Simulation summary

Crystal; System; Method; Remark; Result
non-crystalline InGaZnO4; "Ga atom (bonded to 5 O; 3.94 Å from the defect) at interstitial H (charge +1; as a hydroxyl; nearest metals Zn at 2.3 Å, Zn at 2.4 Å, Zn at 2.5 Å, In at 2.5 Å and In at 2.7 Å)"; r2SCAN meta-GGA; "such values missed their lab check; a learned potential made the glass"; "⁷¹Ga C_Q -18.0 MHz; quadrupolar asymmetry parameter ηQ 0.64"
the aqueous cleavage of the Ge-Si bond of Ge(GeH3)2(OH)-SiH3 (a cluster model of SiGe) by water; 3 further explicit waters, in pure water, direct path with no adduct; B3LYP-D4/C-PCM; "this method missed its lab check; ωB97M-V's barriers for Ge and SiGe are far above those from measured etch rates"; Gibbs free energy rise ΔG (25 °C, between the two barrier-defining points of ωB97M-V) 172.1 kJ mol⁻¹
*C2H6 → *C2H5 + *H on the Al/Sc-terminated Al3Sc(111) facet; -; harmonic transition-state theory on r2SCAN+rVV10//rev-vdW-DF2; the same calculation in rev-vdW-DF2 missed its lab check on barriers; "log10 of the forward rate constant in s⁻¹ at 200 °C -0.7; log10 of the forward rate constant in s⁻¹ at 300 °C 1.5; log10 of the forward rate constant in s⁻¹ at 400 °C 3.1; lg(k_rev/s⁻¹) at 300 °C, site-normalised, unit coverages 2.3; log10 of the reactive uptake coefficient per gas-surface collision at T = 300 °C -10.3"
dissociation step *CH2CO → *CH2 + *CO on the (0001) facet of Ru; -; optB88-vdW//rev-vdW-DF2; "the same calculation in rev-vdW-DF2 missed its lab check; no saddle, as the path falls straight to the products"; "peak energy of the proposed reaction pathway with respect to the adsorbed reactant 0.46 eV; energy of the highest point on the proposed path relative to the gas-phase reactant -1.54 eV"